DFT results

| crystal | space group | functional | remark | E<sub>form</sub> [eV per atom] |
|---|---|---|---|---|
| TiRhCuAl | F-43m | MS-B86bl | - | -0.7 |
| Mn<sub>8</sub>N | Fm-3m | MACE-MPA-0 (machine-learned potential) | - | -0.1 |
| KAg2PO4 | I-42m | SevenNet-l3i5 (machine-learned potential) | - | -1.5 |
| SrMg<sub>2</sub>AuGa | I4mm | MS2 | - | -0.5 |
| SnGeO<sub>3</sub> | R3m | rSCAN | doubtful: it includes the strain energy of another functional's geometry | -1.4 |
| WC-type ZrS | P-6m2 | TM | - | -1.8 |
| Cs<sub>3</sub>Cl<sub>2</sub>Br | P-3m1 | r2SCAN | - | -2.2 |
| ordered Cd<sub>0.2</sub>Hg<sub>0.6</sub>Zn<sub>0.2</sub>Se | Imm2 | r2SCAN+SOC | - | -0.5 |